Relaxed structures from a DFT study of interstitial W in BiSbTe3 (P2/m)

They can include metastable forms and reference structures, such as a clean host or a free molecule. Learned potentials proposed many of the starting structures, and made any amorphous part.

A periodic cell (Bi10Sb10Te30W, charge +2), relaxed in r2SCAN+rVV10 with forces of up to 0.10 eV/Å left:
51
Lattice="-7.5259 8.6777 0.0044 5.0161 4.3389 10.3884 2.5098 8.6777 -10.3928" pbc="T T T"
Sb 1.313 11.032 -8.352
Bi -2.576 12.927 -8.333
Te 0.042 13.052 -6.671
Te 0.17 8.436 -6.625
Te -4.012 15.221 -6.558
W 1.208 6.562 -4.777
Te 2.451 8.851 -3.975
Te -1.406 6.512 -3.85
Te -1.222 10.857 -3.759
Te -5.059 12.927 -3.778
Te -1.211 15.188 -3.772
Te 2.375 13.009 -3.717
Sb 1.164 6.268 -2.085
Sb 1.211 10.784 -2.074
Bi 4.984 12.96 -2.106
Bi -2.538 17.325 -2.059
Bi -2.542 8.72 -1.968
Sb -6.415 10.715 -1.975
Bi -2.443 13.077 -2.002
Sb 1.265 15.203 -2.017
Te 3.719 6.529 -0.07
Te -0.02 17.305 -0.057
Te 0.028 8.655 0.019
Te -3.807 10.822 0.024
Te 3.749 10.848 -0.032
Te -0.093 4.25 0.126
Te -3.802 6.524 0.056
Te -0.01 13.027 0.088
Te 3.72 15.215 0.077
Sb 6.264 10.823 1.781
Sb -1.218 15.031 1.904
Sb -1.316 6.556 2.004
Sb -1.314 10.763 1.952
Bi 2.533 4.43 2.079
Bi 2.483 8.723 2.098
Bi -5.093 8.793 2.087
Bi 2.489 12.932 2.173
Te -2.483 8.658 3.728
Te 5.238 8.874 3.722
Te -2.41 12.993 3.7
Te 1.258 2.314 3.803
Te 1.212 6.535 3.789
Te 1.118 10.802 3.79
Te 1.173 15.096 3.772
Te 3.771 6.516 6.589
Te -3.731 10.854 6.618
Te -0.108 8.694 6.708
Te -0.111 13.015 6.744
Bi 2.476 8.591 8.399
Sb -1.286 10.819 8.439
Te 4.994 4.386 10.335

A periodic cell (Bi10Sb10Te30W, charge +2, atomic moments summing to 3.1 μB), relaxed in r2SCAN+rVV10 with forces of up to 0.25 eV/Å left:
51
Lattice="-7.5259 8.6777 0.0044 5.0161 4.3389 10.3884 2.5098 8.6777 -10.3928" pbc="T T T"
Bi -2.524 12.917 -8.356
Sb 1.33 10.978 -8.34
Te 0.147 8.482 -6.703
Te 0.071 13.02 -6.694
Te 3.73 10.934 -6.595
Te -3.958 15.202 -6.639
W 1.21 6.531 -4.939
Te -1.311 6.501 -3.76
Te 2.412 8.747 -3.758
Te -1.267 10.866 -3.76
Te -1.214 15.174 -3.783
Te -5.101 13.018 -3.716
Te 2.377 13.017 -3.708
Bi 4.979 12.944 -2.074
Sb -6.417 10.722 -2.016
Sb 1.126 10.827 -2.041
Bi -2.474 13.086 -2.003
Sb 1.258 15.185 -2.029
Bi -2.461 17.313 -2.02
Sb 1.209 6.424 -1.855
Bi -2.552 8.745 -1.947
Te -0.023 4.314 0.025
Te -3.8 6.507 0.028
Te 3.744 6.528 -0.001
Te -0.013 8.69 0.031
Te -3.795 10.821 0.017
Te 3.716 10.829 -0.033
Te 3.725 15.202 0.034
Te -0.01 17.306 -0.044
Te -0.008 13.033 0.052
Sb 6.258 10.819 1.747
Sb -1.297 6.537 1.982
Bi -5.074 8.784 2.044
Sb -1.308 10.792 1.977
Sb -1.19 15.068 1.965
Bi 2.507 4.421 2.075
Bi 2.443 8.735 2.089
Bi 2.45 12.923 2.105
Te -2.472 8.657 3.703
Te 5.166 8.79 3.667
Te -2.422 12.993 3.701
Te 1.192 6.526 3.78
Te 1.126 10.832 3.803
Te 1.197 15.131 3.782
Te 3.755 6.485 6.595
Te -3.744 10.841 6.619
Te -0.09 8.689 6.702
Te -0.112 13.017 6.718
Bi 2.474 8.567 8.428
Sb -1.27 10.822 8.41
Te 4.999 4.383 10.335

A periodic cell (Bi10Sb10Te30W), relaxed in r2SCAN+rVV10:
51
Lattice="-7.5259 8.6777 0.0044 5.0161 4.3389 10.3884 2.5098 8.6777 -10.3928" pbc="T T T"
Sb 1.241 10.851 -8.405
Bi -2.516 13.1 -8.381
Te 0.087 8.663 -6.743
Te 0.056 12.973 -6.729
Te 3.68 10.926 -6.566
Te -3.864 15.135 -6.592
Te -1.142 6.484 -3.863
Te -1.245 10.882 -3.858
Te 2.406 8.699 -3.69
Te -5.136 13.024 -3.687
Te 2.314 13.002 -3.703
Te -1.293 15.101 -3.716
Bi -2.531 8.645 -2.319
Sb 1.231 6.448 -2.021
Sb -6.31 10.792 -1.988
Sb 1.214 10.874 -2.026
Bi -2.527 12.95 -2.019
Bi 5.009 13.014 -2.02
Sb 1.238 15.151 -1.995
Bi -2.527 17.326 -2.014
Te 7.41 12.974 -0.164
Te 0.153 4.145 -0.144
Te 3.7 10.853 -0.057
Te 0.074 13.177 -0.139
Te 3.76 15.239 -0.054
Te 3.749 6.497 -0.016
Te -0.154 8.675 0.042
Te 0.021 17.387 -0.049
Te -3.676 6.664 0.056
Te -3.675 10.694 0.094
W -2.455 8.669 1.811
Sb -1.078 6.315 1.898
Sb 6.269 10.83 1.941
Bi 2.446 8.693 1.999
Sb -1.104 11.054 1.992
Bi 2.504 13.05 1.987
Sb -1.226 15.256 1.968
Bi 2.553 4.318 2.065
Bi -5.295 8.702 2.073
Te 5.079 8.683 3.633
Te -2.42 13.054 3.739
Te 1.217 15.21 3.71
Te 1.257 6.512 3.756
Te 1.284 10.857 3.759
Te -2.435 8.572 4.253
Te -0.084 12.974 6.488
Te 0.083 8.736 6.64
Te -3.728 10.862 6.61
Te 3.827 6.535 6.661
Sb -1.225 10.852 8.22
Bi 2.568 8.698 8.371

A periodic cell (Bi10Sb10Te30W, charge +3, atomic moments summing to 2.5 μB), relaxed in r2SCAN+rVV10 with forces of up to 0.21 eV/Å left:
51
Lattice="-7.5259 8.6777 0.0044 5.0161 4.3389 10.3884 2.5098 8.6777 -10.3928" pbc="T T T"
Sb 1.364 10.996 -8.377
Bi -2.513 12.926 -8.349
Te 0.155 8.495 -6.711
Te 0.076 13.02 -6.69
Te 3.739 10.94 -6.59
Te -3.972 15.203 -6.621
W 1.203 6.547 -4.942
Te -1.317 6.49 -3.781
Te 2.425 8.747 -3.756
Te -1.276 10.868 -3.763
Te -1.199 15.189 -3.775
Te -5.132 13.036 -3.722
Te 2.376 13.012 -3.723
Sb 1.123 10.841 -2.073
Bi 4.968 12.928 -2.087
Bi -2.554 8.747 -1.953
Sb -6.452 10.688 -1.989
Bi -2.497 13.107 -2.028
Sb 1.262 15.19 -2.032
Bi -2.448 17.32 -2.009
Sb 1.202 6.443 -1.906
Te -3.792 6.505 0.032
Te 3.728 6.525 -0.026
Te -0.003 8.676 0.023
Te -3.796 10.83 0.028
Te 3.735 10.828 -0.035
Te 3.729 15.199 0.048
Te -0.008 17.302 -0.043
Te -0.042 4.298 0.062
Te -0.028 13.019 0.051
Sb 6.255 10.795 1.761
Sb -1.316 6.551 2.003
Sb -1.331 10.792 1.985
Sb -1.169 15.068 1.954
Bi 2.523 4.443 2.093
Bi 2.441 8.735 2.092
Bi -5.075 8.78 2.054
Bi 2.478 12.893 2.115
Te -2.484 8.659 3.716
Te 5.184 8.822 3.68
Te -2.405 12.989 3.7
Te 1.197 6.549 3.789
Te 1.121 10.82 3.809
Te 1.206 15.109 3.765
Te 3.744 6.467 6.608
Te -3.734 10.829 6.621
Te -0.091 8.681 6.706
Te -0.119 13.008 6.728
Bi 2.469 8.562 8.432
Sb -1.261 10.812 8.394
Te 5.004 4.392 10.329

A periodic cell (Bi10Sb10Te30W, charge +5, atomic moments summing to 0.9 μB), relaxed in r2SCAN+rVV10 with forces of up to 0.15 eV/Å left:
51
Lattice="-7.5259 8.6777 0.0044 5.0161 4.3389 10.3884 2.5098 8.6777 -10.3928" pbc="T T T"
Te 2.465 8.598 -10.268
Bi -2.522 13.143 -8.366
Sb 1.221 10.885 -8.317
Te 0.09 8.656 -6.642
Te 3.705 10.875 -6.563
Te 0.024 12.995 -6.646
Te -3.775 15.205 -6.49
Te -1.149 10.87 -3.789
Te -1.185 15.147 -3.761
Te -1.254 6.577 -3.734
Te 2.369 8.675 -3.689
Te 2.47 13.045 -3.697
Te -5.052 13.14 -3.709
Bi -2.503 8.816 -2.089
Bi -2.512 17.259 -2.122
Sb 1.339 10.89 -2.023
Bi 5.027 12.9 -1.979
Bi -2.346 12.972 -2.015
Sb 1.329 15.166 -1.951
Sb 1.078 6.695 -1.896
Sb -6.364 10.762 -1.64
Te -0.004 17.404 -0.072
Te -3.793 6.495 0.02
Te 3.719 6.479 -0.013
Te -0.026 8.699 0.016
Te 3.782 10.875 0.031
Te 0.019 12.926 -0.001
Te 3.751 15.184 0.035
Te -0.031 4.352 0.08
Te -3.778 10.826 0.086
Sb -1.301 15.107 1.735
Bi 2.398 4.366 2.046
Bi 2.577 12.885 2
Sb -1.323 6.498 2.081
Bi 2.376 8.574 2.061
Bi -4.989 8.786 2.152
Sb -1.199 10.896 2.182
Sb 6.398 10.935 2.171
Te 5.156 8.419 3.665
Te -2.386 13.17 3.692
Te 1.026 15.193 3.715
Te 1.142 6.491 3.815
Te -2.415 8.665 3.787
Te 1.231 10.796 3.825
W -1.064 15.437 5.496
Te -3.764 10.798 6.602
Te 3.902 6.528 6.666
Te -0.094 8.665 6.742
Te -0.162 13.159 6.691
Bi 2.468 8.791 8.428
Sb -1.422 10.673 8.457

A periodic cell (Bi10Sb10Te30W, charge +6), relaxed in r2SCAN+rVV10 with forces of up to 0.14 eV/Å left:
51
Lattice="-7.5259 8.6777 0.0044 5.0161 4.3389 10.3884 2.5098 8.6777 -10.3928" pbc="T T T"
Te -4.995 17.279 -10.316
Sb 1.39 10.898 -8.367
Bi -2.551 13.017 -8.37
Te 0.118 13.079 -6.721
Te 0.142 8.723 -6.569
Te -3.78 15.219 -6.634
Te 2.616 13.005 -3.885
Te -1.202 6.527 -3.768
Te 2.413 8.628 -3.784
Te -1.255 10.917 -3.84
Te -1.261 15.265 -3.785
Te -5.086 13.075 -3.697
Sb 1.025 10.564 -2.161
Bi 5.424 13.123 -2.158
Bi -2.542 8.668 -2.058
Sb -6.193 10.907 -2.05
Sb 1.135 15.523 -2.133
Bi -2.528 17.437 -2.098
Sb 1.221 6.477 -1.988
Bi -2.513 13.085 -2.002
W 2.423 12.993 -1.336
Te -3.756 6.543 -0.057
Te 0.053 8.827 -0.095
Te 0.054 17.28 -0.148
Te -0.031 4.373 0.026
Te 3.809 6.595 0.021
Te -3.742 10.886 -0.012
Te 3.674 11.008 -0.033
Te 0.08 13.05 0.01
Te 3.678 15.071 -0.024
Bi 2.517 4.385 1.975
Sb -1.226 6.517 2.026
Bi -4.934 8.737 1.99
Bi 2.457 8.706 2.127
Sb -1.249 10.86 2.125
Sb -1.312 15.235 2.105
Sb 6.307 10.989 2.176
Bi 2.457 13.071 2.411
Te 1.257 2.191 3.731
Te -2.434 8.702 3.746
Te -2.441 13.03 3.724
Te 1.202 6.515 3.768
Te 5.047 8.619 3.813
Te 1.171 10.811 3.925
Te 1.211 15.303 3.896
Te 3.894 6.646 6.481
Te -0.053 8.782 6.592
Te -3.676 10.886 6.556
Te -0.07 13.099 6.652
Bi 2.56 8.701 8.3
Sb -1.195 10.905 8.359

A periodic cell (Bi10Sb10Te30W, charge +6), relaxed in r2SCAN+rVV10 with forces of up to 0.12 eV/Å left:
51
Lattice="-7.5259 8.6777 0.0044 5.0161 4.3389 10.3884 2.5098 8.6777 -10.3928" pbc="T T T"
Bi -2.375 12.868 -8.509
Sb 1.446 10.933 -8.255
Te 0.176 8.456 -6.763
Te 0.11 12.984 -6.705
Te -3.939 15.211 -6.727
Te 3.802 10.855 -6.565
W 1.567 6.691 -5.127
Te -1.123 15.242 -3.853
Te -1.268 10.966 -3.788
Te -1.017 6.56 -3.697
Te 2.355 13.043 -3.72
Te -5.217 13.27 -3.676
Te 2.361 8.652 -3.632
Bi 5.028 12.919 -2.217
Bi -2.496 13.228 -2.151
Bi -2.545 8.795 -2.057
Bi -2.322 17.319 -2.089
Sb -6.436 10.665 -2.028
Sb 1.364 15.258 -2.035
Sb 1.033 11.071 -1.944
Sb 1.155 6.553 -1.557
Te -3.748 10.888 -0.05
Te 3.7 10.856 -0.06
Te 0.021 17.321 -0.05
Te -3.747 6.515 -0.035
Te -0.031 13.084 -0.004
Te 3.812 15.209 -0.04
Te -0.029 4.297 0.098
Te 3.788 6.545 0.082
Te -0.045 8.72 0.094
Sb 6.167 10.826 1.616
Bi -4.944 8.878 1.864
Sb -1.275 6.536 2.039
Bi 2.38 8.72 2.008
Bi 2.407 12.939 2.013
Bi 2.548 4.463 2.097
Sb -1.308 10.907 2.122
Sb -1.165 15.286 2.195
Te -2.485 8.68 3.699
Te 5.175 8.928 3.651
Te 1.2 6.542 3.792
Te 1.164 10.866 3.79
Te -2.405 13.054 3.784
Te 1.268 15.213 3.814
Te 3.769 6.471 6.521
Te -3.689 10.806 6.552
Te -0.015 8.711 6.65
Te -0.087 13.001 6.668
Bi 2.569 8.593 8.324
Sb -1.172 10.819 8.387
Te -2.493 13.099 10.24

A periodic cell (Bi10Sb10Te30W, charge +5, atomic moments summing to 1 μB), relaxed in r2SCAN+rVV10 with forces of up to 0.26 eV/Å left:
51
Lattice="-7.5259 8.6777 0.0044 5.0161 4.3389 10.3884 2.5098 8.6777 -10.3928" pbc="T T T"
Sb 1.385 10.816 -8.255
Bi -2.601 13.026 -8.315
Te 0.168 13.107 -6.745
Te 0.115 8.656 -6.621
Te 3.772 10.764 -6.572
Te -3.853 15.147 -6.562
W 1.328 15.17 -4.916
Te -1.183 6.473 -3.781
Te -1.244 10.79 -3.79
Te 2.406 13.037 -3.771
Te 2.423 8.653 -3.665
Te -5.037 13.026 -3.693
Te -1.176 15.172 -3.745
Bi -2.517 8.571 -2.106
Bi 5.09 13.114 -2.07
Sb 1.313 6.461 -1.975
Sb 1.108 10.672 -1.981
Sb -6.174 10.847 -2.037
Bi -2.499 12.878 -1.962
Bi -2.534 17.442 -1.976
Sb 1.236 15.246 -1.651
Te 0.045 4.214 -0.055
Te 0.021 8.717 -0.081
Te -3.795 6.465 -0.028
Te 3.762 6.493 0.028
Te -7.515 8.669 0.004
Te -3.77 10.846 0.026
Te 3.759 10.811 0.018
Te 3.77 15.185 0.027
Te -0.033 12.937 0.122
Te -0.01 17.357 0.057
Sb -1.239 6.41 1.708
Bi 2.567 4.221 2.026
Bi 2.501 8.798 2.018
Sb -1.292 15.211 2.049
Bi -5.036 8.52 2.091
Sb 6.203 10.845 2.088
Sb -1.104 10.988 2.076
Bi 2.535 13.098 2.11
Te -2.305 8.372 3.648
Te 1.049 6.502 3.705
Te 5.05 8.653 3.736
Te -2.415 13.001 3.731
Te 1.254 10.887 3.844
Te 1.209 15.189 3.817
Te 3.873 6.491 6.583
Te -3.738 10.889 6.633
Te -0.115 12.965 6.671
Te -0.131 8.606 6.766
Bi 2.676 8.607 8.34
Sb -1.386 10.972 8.452

A periodic cell (Bi10Sb10Te30W, charge +5, atomic moments summing to 0.9 μB), relaxed in r2SCAN+rVV10:
51
Lattice="-7.5259 8.6777 0.0044 5.0161 4.3389 10.3884 2.5098 8.6777 -10.3928" pbc="T T T"
Sb 1.309 10.993 -8.182
Bi -2.537 13.06 -7.986
Te 3.765 10.878 -6.596
Te 0.064 8.641 -6.549
Te 0.166 13.06 -6.535
Te -3.791 15.292 -6.463
Te -1.103 6.622 -3.828
Te -1.251 15.242 -3.792
Te 2.457 8.724 -3.656
Te -1.183 10.853 -3.716
Te 2.447 12.999 -3.731
Te -5.079 13.076 -3.678
Sb 1.044 14.918 -2.119
Sb 1.33 6.569 -1.984
Bi -2.438 8.676 -2.03
Sb 1.241 10.81 -1.951
Sb -6.198 10.904 -1.966
Bi -2.532 12.989 -2.009
Bi 5.004 13.099 -2.014
Bi -2.499 17.418 -1.939
W 2.338 17.354 -1.339
Te 0.08 13.154 -0.056
Te -3.833 6.401 0.031
Te 0.01 8.704 0.039
Te -3.711 10.863 0.023
Te -3.716 15.213 0.049
Te 3.704 15.374 0.003
Te 0.062 4.274 0.096
Te 3.82 10.917 0.062
Te 0.055 17.377 0.098
Bi 2.599 4.378 2.022
Bi 2.538 8.716 2.027
Sb -1.127 6.56 2.075
Bi -5.036 8.674 2.073
Sb -1.212 10.871 2.067
Sb 6.232 10.9 2.142
Bi 2.498 13.057 2.145
Sb -1.239 15.178 2.153
Te -2.372 8.756 3.71
Te 1.266 6.517 3.768
Te 5.11 8.674 3.75
Te 1.248 10.865 3.805
Te -2.418 13.015 3.774
Te 1.203 15.138 3.95
Te 0.147 8.675 6.502
Te 3.891 6.519 6.632
Te -3.764 10.923 6.686
Te -0.035 13.084 6.663
Bi 2.877 8.754 8.301
Sb -1.375 11.173 8.332
Te -2.438 12.925 10.322

A periodic cell (Bi20Sb20Te60W, charge +5, atomic moments summing to 0.8 μB), relaxed in r2SCAN+rVV10:
101
Lattice="10.0357 4.3389 -10.3972 -2.5098 13.0166 10.3928 12.5419 4.3389 10.384" pbc="T T T"
Te 7.61 4.317 -6.651
Te 11.216 6.482 -6.584
Te 6.331 6.528 -3.766
Te 13.879 6.557 -3.791
Te 9.977 4.376 -3.719
Te 9.97 8.716 -3.683
Bi 5.013 4.375 -2.084
Sb 16.324 6.533 -2.082
Bi 12.555 8.744 -2.096
Sb 8.762 6.543 -2.023
Sb 8.767 10.85 -1.947
Te 0.01 0.046 0.048
Te 7.495 4.354 -0.039
Te 3.732 6.484 0.003
Te 11.285 6.539 -0.029
Te 7.523 8.678 0.003
Te 15.057 8.694 0.044
Te 11.314 10.866 -0.001
Te 7.548 13.03 0.028
Te 3.781 2.174 0.066
Bi 9.974 4.475 1.812
Sb 13.933 6.777 1.86
Sb 6.265 6.523 1.961
Bi 10.023 8.717 2.024
Sb 6.277 10.827 2.028
Sb 21.35 10.776 2.047
Sb 13.82 10.943 1.997
Sb 6.269 15.165 2.008
Bi 2.512 4.337 2.117
Bi 2.484 8.598 2.101
Bi 17.607 8.725 2.076
Bi 10.03 13.009 2.059
Bi 17.523 13.043 2.116
Sb 13.874 15.218 2.128
Bi 9.965 17.318 2.124
Te 12.634 8.722 3.647
Te 5.107 4.311 3.674
Te 8.701 6.507 3.691
Te 16.242 6.559 3.731
Te 5.082 8.661 3.698
Te 5.081 13.002 3.708
Te 12.614 13.039 3.723
Te 20.132 13.002 3.703
Te 12.607 17.378 3.689
Te 1.141 6.455 3.805
Te 8.707 10.846 3.761
Te 16.234 10.873 3.784
Te 8.68 15.143 3.79
Te 16.27 15.261 3.781
Te 11.323 6.501 6.638
Te 3.859 6.561 6.617
Te 14.983 8.68 6.646
Te 3.835 10.864 6.614
Te 11.36 10.858 6.585
Te 3.842 15.231 6.598
Te 11.347 15.202 6.602
Te 7.477 4.383 6.721
Te 7.49 8.714 6.675
Te 7.454 13.032 6.668
Te 15.002 13.019 6.675
Te 18.875 15.183 6.702
Te 14.993 17.355 6.722
Te -0.055 8.717 6.777
Sb 13.733 6.415 8.222
Bi 10.067 8.72 8.309
Sb 13.829 10.855 8.276
Bi 2.575 13.044 8.272
Bi 10.041 13.037 8.304
Sb 6.274 15.225 8.335
Bi 10.056 17.402 8.294
Sb 6.279 6.657 8.362
Bi 2.559 8.674 8.391
Sb 6.24 10.91 8.37
Bi 17.574 12.982 8.397
Sb 13.745 15.169 8.364
Bi 17.466 17.168 8.531
Bi 9.909 4.477 8.577
Sb -1.031 10.779 8.643
Te 5.01 13.006 10.347
Te 8.792 15.199 10.332
Te 8.758 6.608 10.444
Te 5.04 8.691 10.384
Te 8.771 10.844 10.384
Te 1.303 10.863 10.405
Te 12.557 13.029 10.37
Te 16.254 15.121 10.437
Te 12.561 17.338 10.36
Te 16.287 19.548 10.41
Te 12.529 8.705 10.473
Sb 11.442 15.183 12.079
Bi 7.54 12.98 12.21
Sb 3.547 15.195 12.195
Sb 11.355 10.593 12.274
Bi 15.05 17.36 12.462
Te 13.711 15.173 14.089
Te 10.043 17.261 14.128
Te 10.031 13.144 14.166
Te 6.236 15.205 14.258
W 8.711 15.221 14.898
Te 12.473 17.334 17.079
Te 8.829 15.205 17.42

A periodic cell (Bi20Sb20Te60W, charge +5, atomic moments summing to 0.9 μB), relaxed in r2SCAN+rVV10:
101
Lattice="10.0357 4.3389 -10.3972 -2.5098 13.0166 10.3928 12.5419 4.3389 10.384" pbc="T T T"
Te 7.579 4.339 -6.682
Te 11.206 6.518 -6.64
Te 13.838 6.478 -3.757
Te 9.963 4.368 -3.706
Te 6.341 6.541 -3.749
Te 9.934 8.707 -3.684
Bi 5.028 4.366 -2.053
Bi 12.47 8.635 -2.052
Sb 16.269 6.439 -1.995
Sb 8.754 6.532 -1.993
Sb 8.769 10.893 -1.973
Te 15.062 8.775 -0.075
Te 3.779 2.161 0.005
Te 7.539 4.298 -0.023
Te 3.775 6.507 -0.005
Te 11.306 6.519 -0.013
Te 7.53 8.678 0.011
Te 11.327 10.862 0.005
Te 7.523 13.045 0.006
Te 15.057 13.022 0.077
Bi 10.034 4.318 1.957
Bi 2.542 4.364 2.03
Sb 13.787 6.459 2.033
Sb 6.318 6.565 1.959
Bi 2.509 8.703 1.991
Bi 10.016 8.687 2.01
Sb 6.285 10.874 1.986
Bi 10.015 13.042 2.01
Sb 6.268 15.196 2
Bi 9.999 17.365 2.032
Bi 17.549 8.688 2.063
Sb 13.776 10.824 2.103
Sb 21.355 10.878 2.073
Sb 13.796 15.235 2.1
Bi 17.523 13.022 2.392
Te 5.119 4.304 3.697
Te 1.185 6.506 3.739
Te 8.733 6.482 3.702
Te 16.258 6.525 3.744
Te 5.091 8.66 3.658
Te 12.592 8.662 3.706
Te 8.72 10.852 3.728
Te 5.079 13.015 3.677
Te 12.593 13.026 3.715
Te 12.578 17.367 3.718
Te 20.187 13.018 3.818
Te 8.698 15.179 3.752
Te 16.21 10.793 3.891
Te 16.217 15.269 3.894
Te 7.652 8.665 6.502
Te 3.746 6.508 6.599
Te 11.434 6.474 6.572
Te 3.722 10.889 6.578
Te 11.448 10.922 6.568
Te 7.463 13.053 6.628
Te 3.82 15.225 6.617
Te 11.347 15.171 6.65
Te 7.474 4.32 6.658
Te -0.082 8.715 6.734
Te 14.997 8.694 6.7
Te 15.007 13.052 6.711
Te 18.891 15.24 6.659
Te 14.971 17.366 6.713
Sb 6.051 11.16 8.241
Sb 6.051 6.215 8.276
Bi 10.41 8.695 8.268
Bi 10.066 13.013 8.335
Bi 2.449 13.089 8.337
Bi 10.057 4.359 8.369
Sb 13.839 6.494 8.393
Bi 2.453 8.703 8.405
Sb 13.864 10.876 8.387
Bi 17.586 13.047 8.357
Sb 13.778 15.178 8.41
Sb 6.243 15.283 8.355
Bi 10.028 17.345 8.365
Bi 17.555 17.385 8.376
Sb -1.285 10.88 8.453
W 7.292 8.693 9.047
Te 8.694 6.693 10.346
Te 8.692 10.717 10.341
Te 5.049 12.921 10.305
Te 12.519 4.38 10.401
Te 12.594 8.684 10.421
Te 1.284 10.867 10.406
Te 12.508 12.998 10.392
Te 8.778 15.141 10.386
Te 16.304 15.204 10.389
Te 12.543 17.384 10.37
Te 16.286 19.59 10.385
Sb 11.309 15.151 12.34
Sb 11.327 10.816 12.437
Bi 7.532 13.009 12.443
Sb 3.759 15.24 12.438
Bi 15.055 17.364 12.4
Te 10.106 13.029 14.081
Te 6.233 15.19 14.137
Te 13.746 15.18 14.114
Te 10.107 17.361 14.051
Te 8.842 15.236 17.06
Te 12.456 17.373 17.074

A periodic cell (Bi10Sb10Te30W, charge +4, atomic moments summing to 1.8 μB), relaxed in r2SCAN+rVV10 with forces of up to 0.13 eV/Å left:
51
Lattice="-7.5259 8.6777 0.0044 5.0161 4.3389 10.3884 2.5098 8.6777 -10.3928" pbc="T T T"
Te 2.483 8.64 -10.246
Bi -2.528 13.147 -8.353
Sb 1.201 10.894 -8.34
Te 0.079 8.673 -6.663
Te 0.027 13.019 -6.631
Te 3.696 10.884 -6.545
Te -3.774 15.241 -6.53
Te -1.162 10.842 -3.783
Te -1.199 15.171 -3.765
Te -1.28 6.577 -3.738
Te 2.383 8.646 -3.714
Te 2.467 13.029 -3.682
Te -5.196 12.924 -3.577
Bi -2.535 17.26 -2.083
Sb 1.102 6.584 -2.006
Bi -2.475 8.817 -1.998
Sb 1.312 10.841 -2.02
Bi 5.01 12.892 -1.953
Bi -2.388 12.972 -2.033
Sb 1.298 15.156 -1.971
Sb -6.271 10.936 -1.626
Te 0.027 12.944 -0.071
Te 0.012 17.418 -0.067
Te 3.732 6.473 -0.025
Te -0.005 8.683 0.036
Te 3.767 10.85 0.034
Te 3.755 15.193 0.037
Te -0.036 4.409 0.144
Te -3.775 6.523 0.055
Te -3.751 10.896 0.102
Sb -1.255 15.099 1.693
Sb 6.428 11.022 2.043
Bi 2.555 12.907 2.018
Bi 2.38 4.4 2.117
Sb -1.329 6.519 2.099
Bi 2.463 8.546 2.084
Sb -1.112 10.769 2.076
Bi -5.009 8.79 2.173
Te 5.193 8.478 3.614
Te -2.343 13.121 3.646
Te 1.085 15.183 3.712
Te -2.394 8.713 3.792
Te 1.265 10.786 3.813
Te 1.155 6.522 3.869
W -1.284 15.194 5.246
Te -3.772 10.809 6.616
Te 3.899 6.521 6.746
Te -0.089 8.701 6.75
Te -0.184 13.222 6.826
Sb -1.426 10.696 8.421
Bi 2.452 8.807 8.463

A periodic cell (Bi10Sb10Te30W, charge +3, atomic moments summing to 2.5 μB), relaxed in r2SCAN+rVV10 with forces of up to 0.24 eV/Å left:
51
Lattice="-7.5259 8.6777 0.0044 5.0161 4.3389 10.3884 2.5098 8.6777 -10.3928" pbc="T T T"
Te 2.45 8.724 -10.294
Sb 1.185 10.829 -8.321
Bi -2.515 13.086 -8.263
Te 0.029 8.659 -6.659
Te 3.65 10.836 -6.579
Te 0.084 13.017 -6.632
Te -3.839 15.193 -6.575
Te -1.175 6.511 -3.762
Te -1.275 15.09 -3.769
Te 2.43 8.678 -3.676
Te -1.241 10.793 -3.747
Te -5.168 13.012 -3.661
Te 2.38 12.999 -3.664
Bi -2.572 12.899 -2.065
Bi -2.47 8.605 -2.024
Sb 1.263 10.791 -1.96
Bi 4.951 13.096 -2
Bi -2.512 17.226 -2.001
Sb 1.27 6.537 -1.95
Sb -6.418 10.94 -1.922
Sb 1.077 15 -1.942
Te -0.026 4.321 0.002
Te 3.744 6.509 0.014
Te -0.033 8.65 0.001
Te -3.788 10.811 0.032
Te 3.743 10.831 0.017
Te -0.014 13.04 -0.027
Te 3.74 15.156 -0.01
Te -3.776 6.513 0.077
Te -0.047 17.284 0.106
Bi 2.513 8.573 1.993
Bi -5.15 8.701 2.041
Sb -1.266 10.861 1.974
Sb 6.212 10.863 2.041
Bi 2.488 13.112 1.993
Sb -1.129 15.318 2.034
Bi 2.425 4.232 2.052
Sb -1.169 6.468 2.072
Te -2.443 8.625 3.739
Te 5.078 8.657 3.706
Te -2.453 12.972 3.743
Te 1.218 6.462 3.801
Te 1.261 10.843 3.823
Te 1.219 15.205 3.827
W -1.245 10.812 5.025
Te 3.742 6.562 6.652
Te -3.617 10.821 6.701
Te -0.215 8.852 6.778
Te -0.214 12.873 6.783
Bi 2.49 8.778 8.316
Sb -1.306 10.88 8.689

A periodic cell (Bi10Sb10Te30W, charge +1, atomic moments summing to 2.3 μB), relaxed in r2SCAN+rVV10 with forces of up to 0.13 eV/Å left:
51
Lattice="-7.5259 8.6777 0.0044 5.0161 4.3389 10.3884 2.5098 8.6777 -10.3928" pbc="T T T"
Sb 1.242 10.818 -8.371
Bi -2.492 13.06 -8.331
Te 0.068 8.654 -6.721
Te 0.106 12.982 -6.691
Te 3.71 10.847 -6.615
Te -3.817 15.158 -6.614
Te -1.141 6.539 -3.762
Te -1.226 10.815 -3.768
Te -1.271 15.033 -3.768
Te 2.444 8.681 -3.706
Te -5.136 13.038 -3.692
Te 2.433 12.98 -3.704
Bi -2.514 8.635 -2.062
Bi -2.563 12.916 -2.054
Bi -2.468 17.229 -2.07
Sb 1.261 10.797 -1.981
Bi 5.041 13.1 -2.04
Sb 1.176 15.003 -2.031
Sb 1.258 6.573 -1.938
Sb -6.343 10.954 -1.942
Te -0.016 4.311 -0.071
Te 0.045 13.09 -0.091
Te 3.773 15.146 -0.055
Te 0.01 0.029 0.031
Te -3.768 6.514 0.029
Te -0.034 8.674 -0.022
Te -3.773 10.809 0.048
Te 3.778 10.829 -0.039
Te -3.74 15.214 -0.001
Te -0.001 17.311 0.032
Bi 2.501 8.639 1.948
Bi 2.423 4.288 1.988
Sb 6.289 10.873 1.953
Bi 2.502 13.09 1.95
Sb -1.151 15.323 2.015
Sb -1.191 6.567 2.087
Bi -5.016 8.697 2.066
Sb -1.241 11.052 2.055
Te 5.099 8.684 3.651
Te 1.222 6.503 3.774
Te 1.381 10.864 3.837
Te -2.466 13.08 3.751
Te 1.222 15.184 3.786
Te -2.482 8.463 3.918
W -1.234 10.787 4.831
Te 3.789 6.576 6.607
Te -0.17 8.876 6.628
Te -3.6 10.812 6.571
Te -0.194 12.879 6.675
Bi 2.512 8.767 8.263
Sb -1.284 10.847 8.58
